DFT results

| compound | symmetry | system | functional | result |
|---|---|---|---|---|
| Ca3NiMnO6 | R-3c | - | r2SCAN+U | mean on site force constant (Ca) 133 N/m; mean on site force constant (Ni) 140 N/m; mean on site force constant (Mn) 503 N/m; mean on site force constant (O) 178 N/m |
| ruthenium tribromide | Pmmn, no. 59 | hole transport | HSE06 + spin-orbit coupling | highest power factor over relaxation time (300 K) 13 ×10¹⁰ W/(m K² s); highest power factor over relaxation time (600 K) 20 ×10¹⁰ W/(m K² s); highest power factor over relaxation time (900 K) 23 ×10¹⁰ W/(m K² s) |
| Y2S3 | Pnma | - | r2SCAN | rms displacement at 298 K (Y, a) 0.079 Å; rms displacement at 298 K (Y, b) 0.073 Å; rms displacement at 298 K (Y, c) 0.089 Å; rms displacement at 298 K (S, a) 0.081 Å; rms displacement at 298 K (S, b) 0.082 Å; rms displacement at 298 K (S, c) 0.085 Å |
| AgRb2Br3 | Pnma, no. 62 | - | r2SCAN and r2SCAN+rVV10 | static dielectric constant 5 |